{"formula": "HfRe2", "sg": "P6_3/mmc", "xc": "PBEsol", "mean atomic volume [A^3/atom]": 16.8}
{"formula": "Bi2Sb4Te9", "sg": "P-1", "case": "selenium incorporated on the tellurium sublattice (Se_{Te}) (site 3 of 5), substitution level 1/18", "xc": "PBE+D3(BJ)", "computed electronic gap between occupied and empty levels [eV]": 0.050}
{"formula": "Hf2TiS6", "sg": "C2/m", "xc": "PET-MAD-S 1.6+D3(BJ) (machine-learned potential)", "mean atomic volume [A^3/atom]": 21.3}
{"formula": "WReMoS6", "case": "sheet", "xc": "PBEsol", "remark": "doubtful", "density of states N(E) averaged over approximately EF ± 0.4 eV [states/eV per atom]": 0.470}
{"formula": "Be6Te5Se", "sg": "Cm", "xc": "LDA", "mh* (harmonic average over directions) [m0]": 0.289, "frequency of the highest optical mode at Γ in the computed cell [cm-1]": 529.8, "mixing energy relative to BeSe and BeTe in the F-43m structure [meV per atom]": 15.26}
{"formula": "tantalum dioxide", "sg": "I4_1/amd", "case": "(110) facet, d_slab = 7.1 Å", "xc": "PBEsol", "remark": "doubtful", "work function Φ [eV]": 3.74}
{"formula": "ZnSe", "case": "(11-20) film, about 8 Å thick, with S for the outermost Se", "xc": "LDA", "E_vac − E_VBM [eV]": 6.31}
{"formula": "SiSn", "sg": "Pmm2", "case": "(100) surface, 6.3 Å film, hydrogen-capped", "xc": "PET-OMat-S (machine-learned potential)", "γ (relative to bulk and molecular H2) [J/m^2]": 0.163}